First-principles data

With r²SCAN, we obtain for CaTaVIr2 in I-4m2 a colour CIELAB (L*) of 73, a colour CIELAB (a*) of -1, a colour CIELAB (b*) of 3 and a colour CIELAB (C*) of 3.
Calculations on CaY2Zn6 in P6/mmm with r²SCAN yield a colour CIELAB (L*) of 83, a colour CIELAB (a*) of -2, a colour CIELAB (b*) of 20 and a colour CIELAB (C*) of 20.
Calculations on Ti4FeN2 in Cmcm with r²SCAN yield a colour CIELAB (L*) of 78, a colour CIELAB (a*) of 1, a colour CIELAB (b*) of 1 and a colour CIELAB (C*) of 2.
Calculations on La2Pd2Si3 in Cmcm with r²SCAN yield a colour CIELAB (L*) of 75, a colour CIELAB (a*) of -1, a colour CIELAB (b*) of 1 and a colour CIELAB (C*) of 1.
With r²SCAN, we obtain for Ti3Ir2Sn3 in P-62m a colour CIELAB (L*) of 79, a colour CIELAB (a*) of 0.00, a colour CIELAB (b*) of 5 and a colour CIELAB (C*) of 5.
Calculations on CaY2HfN4 in P2/m with r²SCAN yield a colour CIELAB (L*) of 59, a colour CIELAB (a*) of 1, a colour CIELAB (b*) of 3 and a colour CIELAB (C*) of 3.
With r²SCAN, we obtain for Ba3PtAu in C2/m a colour CIELAB (L*) of 66, a colour CIELAB (a*) of 9, a colour CIELAB (b*) of 14 and a colour CIELAB (C*) of 17.
Calculations on In2Ga4Sn in Cmmm with r²SCAN yield a colour CIELAB (L*) of 96, a colour CIELAB (a*) of 0.00, a colour CIELAB (b*) of -1 and a colour CIELAB (C*) of 1.
With r2SCAN+rVV10, we obtain for Sc6Bi3Sb2Te in C2/m a colour CIELAB (L*) of 72, a colour CIELAB (a*) of 1, a colour CIELAB (b*) of -3 and a colour CIELAB (C*) of 3.
Calculations on Hf2Ni3Si4 in Cmce with r²SCAN yield a colour CIELAB (L*) of 75, a colour CIELAB (a*) of 1, a colour CIELAB (b*) of 3 and a colour CIELAB (C*) of 3.
Calculations on Pt9In2Sb in P4/mmm with r²SCAN yield a colour CIELAB (L*) of 84, a colour CIELAB (a*) of -1, a colour CIELAB (b*) of 5 and a colour CIELAB (C*) of 5.
With r²SCAN, we obtain for Rb3Sr(BO3)2 in P-3m1 a colour CIELAB (L*) of 23, a colour CIELAB (a*) of -2, a colour CIELAB (b*) of -6 and a colour CIELAB (C*) of 6.
With r2SCAN+rVV10, we obtain for PdVSe5 in Cmcm a colour CIELAB (L*) of 74, a colour CIELAB (a*) of 2, a colour CIELAB (b*) of 2 and a colour CIELAB (C*) of 3.
With r²SCAN, we obtain for Hf4Al3C6 in P63/mmc a colour CIELAB (L*) of 64, a colour CIELAB (a*) of -9, a colour CIELAB (b*) of -5 and a colour CIELAB (C*) of 10.
Calculations on VWMn2 in P4/mmm with r²SCAN yield a colour CIELAB (L*) of 75, a colour CIELAB (a*) of 1, a colour CIELAB (b*) of 0.00 and a colour CIELAB (C*) of 1.
With r²SCAN, we obtain for BaCaSn2 in Cmcm a colour CIELAB (L*) of 75, a colour CIELAB (a*) of -2, a colour CIELAB (b*) of -1 and a colour CIELAB (C*) of 2.